DFT results

According to r2SCAN+U, Ca4FeO5 (space group C2/m) has a maximum sphere-projected spin moment of 3.48 μB.
According to r2SCAN+rVV10, InScTe3Zn (space group Cmcm, No. 63) has an average Bader volume per Zn atom of 15.2 Å3, an average Bader volume per Sc atom of 12.0 Å3, an average Bader volume per In atom of 28.1 Å3 and an average Bader volume per Te atom of 39.0 Å3.
According to r2SCAN, Ga2Sr (space group Imma, No. 74) has a mean net atomic charge of Sr from Bader analysis of 1.30 e and a mean net atomic charge of Ga from Bader analysis of -0.65 e.
According to r2SCAN+U, NbO12Ti5 (space group C2/m, No. 12) has a ρ × λ (worst axis) of 47.0 ×10⁻¹⁶ Ω m² and a current spin polarisation P of 99 %.
According to r2SCAN, AgCaGa2Zn2 (space group P-3m1, No. 164) has an unscreened Drude plasma frequency ħω_p of 6.09 eV, a minimum Drude plasma frequency over polarization directions of 4.74 eV, a lowest plasmon excitation energy of 12.58 eV, a localised surface plasmon Q factor (−ε1/ε2) for 633 nm light of 0.40, a solar absorptance αs (opaque) of 34 % and a luminous transmittance T_lum for a 10 nm thin film of 23 %.
According to r2SCAN, AuBa2In7 (space group P4mm, No. 99) has a CIELAB lightness of 81, a color coordinate a* of 0.00, a color parameter b* of -1 and a metric chroma C*ab of 1.
At the r2SCAN level, CoFe2Sn3 (space group Cmmm, No. 65) shows an elastic constant C44 of 35.7 GPa, an elastic constant C55 of 42.5 GPa and an elastic constant C66 of 50.0 GPa.
At the r2SCAN level, B6LiNb2 (space group P6/mmm, No. 191) shows a reflectance (λ = 450 nm) of 49 %, a reflectance (λ = 550 nm) of 52 %, a reflectance (λ = 633 nm) of 57 % and a reflectance (λ = 650 nm) of 57 %.
At the r2SCAN level, W3Mo (space group Fm-3m) shows a small-sphere absorption in water over the 400–700 nm range of 10 μm²/μm³ and a small-sphere absorption in water over the 700–1350 nm range of 5.1 μm²/μm³.
According to r2SCAN, InPtTa6 (space group Pm-3, No. 200) has a tantalum electric field gradient (Vzz) of -9.46 ×10²¹ V/m², an EFG asymmetry parameter η at the Ta site of 0.44, an absolute value of the nuclear quadrupole coupling constant of tantalum of 725 MHz, a max. NQR freq. (Ta) of 152 MHz, a platinum electric field gradient (Vzz) of 0.00 ×10²¹ V/m² and an indium electric field gradient (Vzz) of 0.00 ×10²¹ V/m².
At the r2SCAN level, HfAgZn14 (space group Amm2) shows a heat of formation of -0.02 eV/atom.
According to r2SCAN+rVV10, LaHf4Se8 (space group R-3m) has an ωp of 3.36 eV, a root-mean-square Fermi velocity of 6.21 ×10⁵ m/s, an interconnect figure of merit ρλ of 28.1 ×10⁻¹⁶ Ω m², a minimum plasma frequency of 1.41 eV, a Drude plasma energy (maximum over directions) of 3.99 eV and an electrical resistivity times electron mean free path (ρ·λ) for transport along the best axis of 20.0 ×10⁻¹⁶ Ω m².
According to r2SCAN+rVV10, AgCl6KTh (space group P-31c, No. 163) has a potassium electric field gradient (Vzz) of -0.194 ×10²¹ V/m², an EFG asymmetry parameter η at the K site of 0.00, an absolute value of the nuclear quadrupole coupling constant of potassium of 0.282 MHz, a max. NQR freq. (K) of 0.141 MHz, a silver electric field gradient (Vzz) of 0.132 ×10²¹ V/m² and an EFG asymmetry parameter η at the Ag site of 0.00.
According to r2SCAN+rVV10, Cs4Cu6S5 (space group P31m, No. 157) has a mean atomic volume of 30.7 Å³/atom.
At the r2SCAN+rVV10 level, Br4EuGe (space group C2, No. 5) shows an absolute value of the nuclear quadrupole coupling constant of germanium of 14.6 MHz and a max. NQR freq. (Ge) of 2.23 MHz.
According to r2SCAN, Au4Mg2YZr (space group P4/mmm, No. 123) has an unscreened Drude plasma frequency ħω_p of 5.55 eV, a minimum Drude plasma frequency over polarization directions of 5.50 eV, a lowest plasmon excitation energy of 11.79 eV, a localised surface plasmon Q factor (−ε1/ε2) for 633 nm light of 0.50, a solar absorptance αs (opaque) of 37 % and a luminous transmittance T_lum for a 10 nm thin film of 43 %.